Relaxed structures from a DFT study of Se on Si's site near the interface of pseudomorphic Si0.75Ge0.25 on Si(001)

They can include metastable forms and reference structures, such as a clean host or a free molecule. Learned potentials proposed many of the starting structures, and made any amorphous part.

A periodic cell (Ge30SeSi209), relaxed in HSE06:
240
Lattice="12.174 0 0 0 12.174 0 0 0 32.9198" pbc="T T T"
Si 7.914 0.598 0.685
Si 11.563 1.854 0.692
Si 3.037 3.03 0.71
Si 6.678 4.287 0.688
Ge 10.343 5.474 0.713
Si 1.829 6.683 0.708
Si 5.468 7.926 0.706
Ge 9.12 9.135 0.713
Ge 0.63 10.306 0.69
Si 4.27 11.564 0.714
Ge 0.013 0.025 2.087
Si 3.66 1.214 2.078
Ge 7.31 2.443 2.081
Si 10.969 3.632 2.105
Si 2.406 4.849 2.059
Si 6.106 6.109 2.052
Si 9.752 7.309 2.12
Si 1.232 8.477 2.108
Si 4.856 9.738 2.086
Si 8.47 10.98 2.087
Ge 4.249 5.497 3.436
Si 7.911 6.711 3.434
Si 1.866 0.611 3.465
Si 5.469 1.796 3.459
Si 9.164 3.029 3.476
Si 0.603 4.276 3.458
Si 11.582 7.893 3.476
Si 3.04 9.136 3.465
Si 6.669 10.354 3.459
Ge 10.305 11.569 3.497
Si 6.089 0.004 4.838
Si 3.611 7.32 4.839
Si 7.296 8.517 4.785
Si 10.975 9.709 4.827
Si 2.469 10.975 4.822
Si 9.72 1.246 4.895
Ge 1.21 2.435 4.867
Ge 4.87 3.626 4.876
Ge 8.534 4.88 4.853
Si 0.006 6.077 4.856
Si 7.886 0.643 6.222
Si 1.823 6.683 6.223
Ge 5.481 7.885 6.202
Ge 9.136 9.078 6.2
Ge 0.622 10.37 6.222
Si 4.262 11.619 6.199
Si 11.535 1.827 6.271
Si 3.029 3.051 6.284
Si 6.709 4.253 6.263
Si 10.386 5.465 6.251
Si 0.001 0.031 7.644
Si 3.655 1.228 7.617
Si 7.305 2.441 7.62
Si 10.961 3.651 7.638
Si 2.43 4.88 7.623
Si 6.082 6.054 7.622
Si 9.723 7.247 7.617
Si 1.21 8.499 7.581
Ge 4.884 9.789 7.596
Ge 8.542 10.977 7.61
Si 1.835 0.634 8.989
Si 5.475 1.86 8.976
Si 9.129 3.03 8.993
Si 0.616 4.268 9
Si 4.264 5.448 8.985
Si 7.905 6.647 8.972
Ge 11.555 7.917 9.002
Ge 3.007 9.146 8.998
Si 6.713 10.358 8.999
Si 10.378 11.576 9.023
Si 8.49 4.842 10.349
Ge 6.116 0.033 10.371
Si 9.732 1.213 10.366
Si 1.257 2.457 10.358
Si 4.87 3.652 10.378
Si 0.029 6.077 10.384
Ge 3.661 7.27 10.408
Ge 7.317 8.504 10.374
Si 10.954 9.764 10.411
Si 2.376 10.99 10.371
Ge 11.592 1.795 11.743
Si 6.694 4.256 11.747
Ge 10.321 5.51 11.732
Si 7.948 0.635 11.782
Si 3.049 3.066 11.753
Si 1.81 6.674 11.792
Si 5.503 7.872 11.793
Si 9.137 9.165 11.777
Si 0.609 10.345 11.767
Ge 4.221 11.583 11.759
Si 3.615 1.253 13.137
Si 7.324 2.458 13.125
Si 6.104 6.059 13.15
Si 9.695 7.34 13.136
Si 1.242 8.527 13.121
Si 8.523 10.979 13.143
Ge 10.957 3.659 13.174
Si 2.451 4.87 13.15
Ge 4.883 9.715 13.179
Si 0.013 12.133 13.163
Si 1.833 0.584 14.508
Ge 5.477 1.835 14.525
Si 9.093 3.075 14.539
Si 0.653 4.256 14.523
Si 4.273 5.475 14.519
Si 7.909 6.703 14.525
Ge 11.553 7.951 14.505
Si 3.022 9.107 14.549
Si 6.733 10.362 14.549
Si 10.346 11.564 14.507
Ge 9.718 1.222 15.913
Ge 1.232 2.417 15.925
Si 4.872 3.685 15.926
Si 8.51 4.891 15.908
Ge 0.003 6.072 15.921
Si 3.687 7.299 15.889
Si 7.317 8.525 15.899
Si 10.92 9.777 15.904
Si 2.451 10.957 15.881
Si 6.087 12.154 15.922
Si 1.927 6.561 17.22
Si 0.551 10.53 17.157
Si 7.879 0.597 17.307
Si 11.552 1.84 17.318
Si 3.082 3.042 17.304
Si 6.698 4.274 17.281
Si 10.319 5.47 17.297
Si 5.494 7.914 17.264
Si 9.126 9.136 17.279
Si 4.257 11.552 17.268
Si 3.668 1.201 18.648
Si 7.297 2.441 18.645
Si 6.086 6.093 18.644
Si 9.724 7.306 18.633
Si 4.882 9.735 18.621
Si 12.165 0.029 18.672
Si 10.939 3.663 18.667
Si 2.455 4.836 18.686
Se 1.224 8.528 18.65
Si 8.516 10.951 18.654
Si 1.833 0.615 20.011
Si 5.482 1.822 20.014
Si 9.119 3.039 20.017
Si 0.603 4.255 20.019
Si 4.276 5.471 20.022
Si 7.913 6.697 20.011
Si 6.688 10.342 20.012
Si 10.341 11.565 20.015
Si 11.425 7.863 20.129
Si 3.177 9.16 20.11
Si 9.731 1.214 21.376
Si 1.216 2.432 21.376
Si 4.875 3.645 21.38
Si 8.522 4.869 21.37
Si 0.006 6.062 21.396
Si 3.661 7.277 21.393
Si 7.3 8.519 21.371
Si 10.943 9.757 21.393
Si 2.425 10.971 21.381
Si 6.084 12.17 21.37
Si 7.907 0.601 22.737
Si 11.562 1.82 22.732
Si 3.042 3.045 22.733
Si 6.701 4.257 22.738
Si 10.343 5.467 22.74
Si 1.828 6.69 22.744
Si 5.484 7.91 22.742
Si 9.119 9.128 22.74
Si 0.604 10.35 22.738
Si 4.26 11.566 22.733
Si 12.169 0 24.099
Si 3.648 1.219 24.097
Si 7.304 2.429 24.095
Si 10.953 3.641 24.103
Si 2.435 4.864 24.101
Si 6.092 6.08 24.101
Si 9.74 7.299 24.092
Si 1.215 8.521 24.096
Si 4.865 9.738 24.091
Si 8.512 10.955 24.104
Si 1.823 0.61 25.455
Si 5.476 1.824 25.454
Si 9.128 3.033 25.46
Si 0.606 4.258 25.457
Si 4.262 5.475 25.456
Si 7.918 6.689 25.457
Si 11.562 7.91 25.455
Si 3.042 9.131 25.453
Si 6.687 10.346 25.459
Si 10.343 11.563 25.458
Si 9.736 1.212 26.822
Si 1.216 2.435 26.816
Si 4.87 3.649 26.813
Si 8.521 4.861 26.817
Si 12.171 6.084 26.815
Si 3.65 7.303 26.809
Si 7.304 8.518 26.812
Si 10.955 9.737 26.814
Si 2.433 10.958 26.812
Si 6.079 12.172 26.817
Si 7.906 0.604 28.176
Si 11.565 1.827 28.177
Si 3.045 3.043 28.173
Si 6.692 4.255 28.176
Si 10.345 5.471 28.174
Si 1.826 6.696 28.17
Si 5.477 7.908 28.166
Si 9.128 9.13 28.173
Si 0.609 10.347 28.17
Si 4.254 11.566 28.176
Si 0.004 -0.001 29.531
Si 3.65 1.22 29.537
Si 7.297 2.429 29.537
Si 10.956 3.651 29.542
Si 2.436 4.871 29.529
Si 6.077 6.082 29.53
Si 9.732 7.298 29.527
Si 1.22 8.523 29.53
Si 4.871 9.733 29.524
Si 8.519 10.956 29.535
Si 1.826 0.608 30.896
Si 5.473 1.825 30.904
Si 9.123 3.037 30.894
Si 0.616 4.263 30.893
Si 4.255 5.479 30.899
Si 7.901 6.695 30.884
Si 11.563 7.906 30.877
Si 3.053 9.123 30.889
Si 6.689 10.347 30.889
Si 10.35 11.572 30.886
Si 8.493 4.865 32.237
Si 0.019 6.097 32.245
Si 7.273 8.513 32.242
Si 10.953 9.733 32.219
Si 2.474 10.959 32.24
Si 9.742 1.217 32.259
Si 1.219 2.437 32.255
Si 4.855 3.652 32.264
Si 3.649 7.303 32.267
Si 6.086 12.169 32.258

A periodic cell (Ge60SeSi419, charge +2), relaxed in HSE06:
480
Lattice="12.174 12.174 0 -12.174 12.174 0 0 0 32.9198" pbc="T T T"
Si -0.611 1.855 0.691
Ge -1.83 5.475 0.714
Si 1.83 6.684 0.707
Si -6.705 7.927 0.705
Si 5.468 7.927 0.705
Ge -3.053 9.135 0.713
Ge 9.12 9.135 0.713
Ge 0.63 10.307 0.69
Si -7.904 11.566 0.715
Si 4.27 11.565 0.714
Si -4.26 12.773 0.686
Si 7.914 12.773 0.686
Si -0.61 14.029 0.691
Si -9.137 15.206 0.71
Si 3.037 15.205 0.71
Si -5.495 16.462 0.688
Si 6.679 16.462 0.688
Ge -1.831 17.648 0.714
Si 1.83 18.857 0.708
Ge 0.63 22.482 0.69
Ge 0.013 0.026 2.086
Si -1.205 3.633 2.105
Si 2.405 4.849 2.058
Si -6.067 6.111 2.052
Si 6.106 6.11 2.052
Si -2.422 7.31 2.119
Si 1.231 8.478 2.107
Si -7.317 9.739 2.086
Si 4.856 9.739 2.086
Si -3.704 10.98 2.086
Si 8.469 10.98 2.086
Ge 0.013 12.199 2.086
Si -8.515 13.39 2.079
Si 3.659 13.389 2.079
Ge -4.864 14.618 2.081
Ge 7.31 14.618 2.081
Si -1.204 15.806 2.105
Si 2.406 17.023 2.059
Si -2.422 19.483 2.119
Si 1.231 20.652 2.107
Ge 4.248 5.497 3.436
Si -4.263 6.711 3.435
Ge 4.249 17.671 3.436
Si -4.263 18.885 3.435
Si -3.01 3.03 3.476
Si 0.603 4.276 3.459
Si -0.592 7.893 3.476
Si -9.134 9.136 3.464
Si 3.04 9.136 3.465
Si -5.505 10.354 3.46
Si 6.668 10.354 3.46
Ge -1.869 11.569 3.497
Ge 10.304 11.569 3.496
Si -10.309 12.785 3.466
Si 1.865 12.784 3.466
Si -6.705 13.97 3.46
Si 5.469 13.97 3.46
Si -3.01 15.203 3.476
Si 0.603 16.449 3.459
Si -0.592 20.067 3.475
Si 3.609 7.319 4.839
Si -4.878 8.517 4.786
Si 7.294 8.516 4.786
Si -1.199 9.709 4.827
Si -9.706 10.975 4.821
Si 2.468 10.975 4.822
Si -6.085 12.177 4.837
Si 6.088 12.177 4.838
Si 3.61 19.494 4.838
Si -1.2 21.882 4.825
Ge 1.209 2.436 4.869
Ge -3.641 4.879 4.852
Si 0.005 6.077 4.856
Si -2.454 13.419 4.894
Si 9.719 13.42 4.894
Ge 1.21 14.608 4.869
Ge -7.305 15.8 4.876
Ge 4.869 15.8 4.876
Ge -3.641 17.053 4.852
Si 0.005 18.251 4.855
Si 1.822 6.682 6.224
Ge -6.694 7.883 6.202
Ge 5.479 7.883 6.203
Ge -3.038 9.079 6.201
Ge 0.621 10.369 6.222
Si -7.913 11.618 6.198
Si 4.261 11.618 6.199
Si -4.288 12.816 6.222
Si 7.885 12.817 6.222
Si 1.822 18.855 6.222
Ge -3.039 21.252 6.199
Ge 0.62 22.544 6.22
Si -0.642 1.827 6.271
Si 3.029 3.05 6.285
Si -1.79 5.464 6.252
Si -0.641 14 6.271
Si 3.031 15.223 6.285
Si -5.466 16.426 6.263
Si 6.708 16.426 6.262
Si -1.79 17.638 6.25
Si -0.001 0.03 7.641
Si -1.217 3.651 7.64
Si 2.428 4.878 7.623
Si -2.452 7.246 7.618
Si 1.208 8.498 7.58
Ge -7.29 9.788 7.594
Ge 4.881 9.787 7.596
Ge -3.632 10.977 7.612
Ge 8.539 10.976 7.609
Si 0 12.203 7.643
Si -8.517 13.4 7.617
Si 3.657 13.399 7.62
Si -4.871 14.614 7.619
Si 7.303 14.614 7.62
Si -1.217 15.824 7.638
Si 2.429 17.052 7.622
Si -6.096 18.224 7.625
Si 6.08 18.225 7.623
Si -2.454 19.42 7.615
Si 1.208 20.672 7.577
Si 0.613 4.268 9
Si 4.26 5.443 8.989
Si -4.27 6.646 8.972
Ge -0.619 7.916 9.002
Ge 3.005 9.144 8.999
Si -5.462 10.355 8.999
Si 6.711 10.356 8.999
Si -1.796 11.576 9.025
Si 10.376 11.577 9.021
Si -10.341 12.807 8.986
Si 1.834 12.805 8.989
Si -6.698 14.03 8.978
Si 5.478 14.029 8.98
Si -3.049 15.203 8.995
Si 9.124 15.205 8.996
Si 0.614 16.439 8.998
Si 4.262 17.615 8.985
Si -4.271 18.82 8.972
Ge -0.62 20.09 8.998
Ge 3.006 21.318 8.994
Si -3.693 17.015 10.35
Si 1.256 2.455 10.355
Si -3.691 4.843 10.353
Si 0.027 6.077 10.383
Ge 3.658 7.268 10.407
Ge -4.856 8.502 10.373
Ge 7.312 8.502 10.373
Si -1.22 9.763 10.411
Si -9.798 10.989 10.366
Si 2.374 10.987 10.372
Ge -6.053 12.203 10.373
Ge 6.119 12.201 10.377
Si -2.442 13.388 10.367
Si 9.73 13.386 10.365
Si 1.254 14.628 10.356
Si -7.309 15.817 10.382
Si 4.866 15.819 10.38
Si 0.025 18.249 10.378
Ge 3.661 19.442 10.401
Si -1.224 21.937 10.406
Ge -0.584 1.8 11.74
Ge -1.855 5.51 11.732
Ge -0.58 13.97 11.745
Ge -1.856 17.682 11.727
Si 3.042 3.056 11.76
Si 1.808 6.673 11.793
Si -6.674 7.869 11.79
Si 5.498 7.872 11.794
Si -3.036 9.161 11.778
Si 9.135 9.164 11.774
Si 0.608 10.341 11.769
Ge -7.954 11.581 11.755
Ge 4.22 11.579 11.76
Si -4.22 12.803 11.787
Si 7.954 12.804 11.789
Si 3.045 15.227 11.756
Si -5.489 16.431 11.751
Si 6.685 16.429 11.753
Si 1.81 18.842 11.783
Si 0.606 22.52 11.759
Si 2.449 4.866 13.149
Si -2.476 7.339 13.139
Si 1.24 8.525 13.123
Si -8.56 13.414 13.146
Si 3.608 13.415 13.146
Si -4.852 14.629 13.122
Si 7.322 14.629 13.125
Si 2.447 17.039 13.143
Si -2.491 19.509 13.129
Si 1.241 20.699 13.104
Ge -1.217 3.66 13.174
Ge -7.284 9.716 13.173
Ge 4.876 9.712 13.181
Si -3.642 10.972 13.151
Si 8.526 10.969 13.154
Si 0.01 12.132 13.162
Ge -1.223 15.835 13.174
Si -6.082 18.235 13.156
Si 6.098 18.238 13.158
Si 0.011 24.307 13.155
Si 0.648 4.262 14.52
Si 4.262 5.48 14.526
Si -4.265 6.7 14.527
Ge -0.62 7.946 14.51
Si -5.438 10.359 14.55
Si -1.82 11.552 14.517
Si 10.354 11.57 14.513
Si 1.828 12.741 14.516
Si -10.356 12.757 14.514
Ge -6.697 14.009 14.525
Ge 5.475 14.003 14.522
Si -3.084 15.245 14.538
Si 9.091 15.252 14.535
Si 0.656 16.419 14.518
Si 4.263 17.639 14.522
Si -4.274 18.876 14.526
Ge -0.621 20.122 14.481
Si 3.019 21.278 14.529
Si 3.017 9.105 14.553
Si 6.728 10.362 14.55
Ge 1.235 2.425 15.919
Si -3.658 4.89 15.909
Ge 0.021 6.074 15.93
Si 3.656 7.295 15.906
Si -4.85 8.525 15.898
Si 7.301 8.522 15.897
Si -1.228 9.771 15.924
Si -9.706 10.943 15.883
Si 2.429 10.94 15.903
Si -6.081 12.156 15.916
Si 6.079 12.153 15.924
Ge -2.46 13.391 15.907
Ge 9.71 13.399 15.911
Ge 1.225 14.582 15.92
Si -7.301 15.86 15.92
Si 4.877 15.853 15.923
Si -3.673 17.06 15.901
Ge -0.023 18.245 15.908
Si 3.689 19.489 15.888
Si -1.262 21.925 15.905
Si 1.898 18.755 17.221
Si 0.566 22.652 17.19
Si -0.619 1.835 17.303
Si -1.846 5.462 17.294
Si 1.865 6.704 17.31
Si -6.67 7.907 17.266
Si 5.478 7.923 17.267
Si -3.041 9.126 17.281
Si 9.107 9.142 17.28
Si 0.606 10.356 17.278
Si -7.913 11.575 17.273
Si 4.247 11.558 17.271
Si -4.295 12.769 17.308
Si 7.871 12.774 17.303
Si -0.621 13.992 17.315
Si -9.095 15.237 17.301
Si 3.077 15.222 17.289
Si -5.48 16.45 17.282
Si 6.703 16.445 17.277
Si -1.862 17.617 17.297
Si -6.071 6.09 18.644
Si 6.087 6.101 18.638
Si -2.429 7.302 18.645
Si 1.222 8.532 18.645
Si -7.283 9.743 18.607
Si 4.861 9.739 18.64
Si -3.661 10.944 18.649
Si -8.505 13.401 18.644
Si 3.658 13.386 18.649
Si -4.878 14.616 18.643
Si 7.296 14.616 18.649
Si -2.46 19.472 18.612
Se 1.224 20.705 18.645
Si -0.009 0.024 18.69
Si -1.224 3.653 18.668
Si 2.448 4.875 18.664
Si 8.498 10.955 18.655
Si -0.005 12.166 18.657
Si -1.235 15.812 18.663
Si 2.453 17.018 18.698
Si 0.612 4.27 20.012
Si 4.273 5.487 20.019
Si -4.253 6.699 20.011
Si -0.603 7.913 20.004
Si 3.042 9.136 20.011
Si -5.48 10.343 20.024
Si 6.679 10.344 20.014
Si -1.834 11.556 20.013
Si 10.322 11.571 20.011
Si -10.333 12.808 20.008
Si 1.826 12.781 20.007
Si -6.69 14.006 20.017
Si 5.478 13.998 20.012
Si -3.058 15.208 20.02
Si 9.121 15.216 20.015
Si 0.597 16.417 20.013
Si 4.291 17.646 20.017
Si -4.269 18.874 20.022
Si -9.015 9.171 20.095
Si -0.721 20.049 20.092
Si 1.215 2.448 21.378
Si -3.653 4.871 21.374
Si 0.002 6.092 21.373
Si 3.651 7.311 21.373
Si -4.867 8.517 21.375
Si 7.294 8.525 21.375
Si -1.218 9.733 21.37
Si -9.757 10.991 21.389
Si 2.436 10.96 21.373
Si -6.083 12.178 21.371
Si 6.085 12.174 21.375
Si -2.439 13.382 21.373
Si 9.731 13.397 21.381
Si 1.218 14.599 21.377
Si -7.303 15.831 21.375
Si 4.875 15.816 21.383
Si -3.659 17.04 21.37
Si 0.022 18.232 21.392
Si 3.655 19.444 21.393
Si -1.221 21.948 21.391
Si -0.61 1.83 22.733
Si 3.045 3.051 22.734
Si -1.825 5.48 22.73
Si 1.826 6.7 22.733
Si -6.687 7.922 22.741
Si 5.472 7.913 22.738
Si -3.041 9.13 22.736
Si 9.118 9.121 22.739
Si 0.607 10.349 22.73
Si -7.9 11.567 22.738
Si 4.259 11.567 22.734
Si -4.259 12.778 22.739
Si 7.909 12.78 22.736
Si -0.613 13.995 22.732
Si 3.042 15.217 22.734
Si -5.48 16.435 22.739
Si 6.7 16.433 22.736
Si -1.841 17.654 22.735
Si 1.826 18.873 22.758
Si 0.609 22.523 22.754
Si -0.004 0.011 24.101
Si -1.219 3.656 24.094
Si 2.433 4.875 24.094
Si 6.084 6.088 24.095
Si -2.435 7.302 24.093
Si 1.216 8.525 24.092
Si -7.305 9.741 24.101
Si 4.868 9.742 24.094
Si -3.651 10.954 24.097
Si 8.524 10.959 24.097
Si -0.001 12.172 24.093
Si -8.527 13.397 24.091
Si 3.651 13.391 24.095
Si -4.869 14.606 24.093
Si 7.305 14.606 24.097
Si -1.215 15.824 24.091
Si 2.436 17.035 24.102
Si 6.084 18.256 24.095
Si -2.436 19.477 24.1
Si 1.216 20.699 24.111
Si -3.043 3.042 25.454
Si 0.608 4.265 25.454
Si 4.259 5.478 25.453
Si -4.261 6.696 25.452
Si -0.61 7.915 25.453
Si -9.128 9.135 25.462
Si 3.042 9.133 25.452
Si -5.476 10.348 25.458
Si 6.695 10.344 25.453
Si -1.826 11.566 25.456
Si 10.347 11.567 25.46
Si -10.348 12.787 25.457
Si 1.823 12.784 25.453
Si -6.696 13.998 25.451
Si 5.477 13.999 25.453
Si -3.045 15.217 25.452
Si 0.605 16.436 25.457
Si 4.261 17.652 25.457
Si -4.264 18.867 25.457
Si -0.614 20.087 25.463
Si 1.216 2.441 26.815
Si -3.657 4.866 26.813
Si -0.003 6.089 26.814
Si 3.65 7.306 26.809
Si -4.868 8.519 26.814
Si 7.305 8.521 26.814
Si -1.217 9.74 26.814
Si -9.739 10.963 26.816
Si 2.435 10.959 26.811
Si -6.09 12.174 26.814
Si 6.086 12.173 26.812
Si -2.433 13.393 26.815
Si 9.738 13.395 26.819
Si 1.217 14.609 26.815
Si -7.307 15.824 26.809
Si 4.87 15.823 26.813
Si -3.655 17.039 26.814
Si -0.002 18.26 26.819
Si 3.652 19.478 26.814
Si -1.219 21.916 26.82
Si -0.607 1.831 28.177
Si 3.045 3.046 28.173
Si -1.831 5.476 28.171
Si 1.826 6.699 28.17
Si -6.694 7.91 28.169
Si 5.477 7.909 28.166
Si -3.043 9.133 28.174
Si 9.128 9.132 28.176
Si 0.611 10.349 28.171
Si -7.914 11.568 28.177
Si 4.259 11.566 28.173
Si -4.264 12.784 28.172
Si 7.908 12.782 28.173
Si -0.608 14.004 28.177
Si 3.045 15.219 28.173
Si -5.484 16.43 28.172
Si 6.692 16.432 28.174
Si -1.831 17.647 28.175
Si 1.827 18.872 28.174
Si 0.611 22.524 28.174
Si 0.004 0.003 29.532
Si -1.219 3.655 29.539
Si 2.436 4.874 29.529
Si 6.077 6.083 29.528
Si -2.441 7.301 29.527
Si 1.221 8.525 29.53
Si -7.302 9.735 29.525
Si 4.872 9.735 29.523
Si -3.653 10.96 29.533
Si 8.52 10.96 29.535
Si 0.005 12.175 29.53
Si -8.522 13.396 29.536
Si 3.653 13.394 29.534
Si -4.876 14.605 29.535
Si 7.298 14.605 29.535
Si -1.218 15.827 29.541
Si 2.437 17.046 29.531
Si 6.078 18.257 29.53
Si -2.441 19.474 29.529
Si 1.221 20.699 29.533
Si 0.615 4.265 30.891
Si 4.255 5.48 30.899
Si -4.272 6.697 30.884
Si -0.61 7.908 30.877
Si -9.119 9.125 30.891
Si 3.054 9.125 30.889
Si 6.69 10.349 30.889
Si -5.483 10.35 30.889
Si -1.823 11.574 30.886
Si 10.351 11.574 30.887
Si -10.346 12.784 30.896
Si 1.829 12.783 30.894
Si -6.7 14.002 30.903
Si 5.473 14.001 30.903
Si -3.051 15.213 30.894
Si 9.124 15.213 30.893
Si 0.616 16.439 30.893
Si 4.256 17.654 30.9
Si -4.274 18.869 30.884
Si -0.611 20.081 30.879
Si -3.68 4.867 32.237
Si 0.019 6.098 32.244
Si -4.9 8.515 32.241
Si 7.273 8.515 32.241
Si -1.221 9.735 32.219
Si -9.699 10.961 32.24
Si 2.475 10.96 32.239
Si -3.68 17.04 32.237
Si 0.02 18.271 32.245
Si -1.221 21.909 32.22
Si 1.219 2.439 32.254
Si 3.649 7.304 32.266
Si -6.088 12.171 32.258
Si 6.085 12.171 32.258
Si -2.432 13.392 32.259
Si 9.742 13.393 32.259
Si 1.22 14.611 32.254
Si -7.318 15.828 32.263
Si 4.856 15.827 32.264
Si 3.65 19.478 32.267
